Task: estimate the vdW-DF-C09 result for fluorite CdF2 in Fm-3m (-3% uniaxial strain along [110]).
Answer: strain energy per atom 2.356 meV atom⁻¹ and uniaxial stress σ (positive in tension) -1.989 GPa

Task: estimate the PET-OMAD-S (machine-learned potential) result for elpasolite Cl6Cs2LaLi (+2.25% [001]/[110] shear strain).
Answer: strain energy per atom -1.579 meV atom⁻¹ and shearing stress -0.090 GPa

Q: What does bond-order (force field) give for AsGa ((110)-plane biaxial strain: +1.5%, cell clamped out of plane)?
A: The strain energy per atom is 5.568 meV atom⁻¹ and the direction-averaged in-plane stress σip (positive for tension) is 2.541 GPa.

Task: estimate the Stillinger-Weber (force field) result for CdTe4Zn3 in No. 156 (under uniaxial strain of +1% in the [0001] direction).
Answer: strain energy per atom 0.544 meV atom⁻¹ and uniaxial stress σ (positive in tension) 0.594 GPa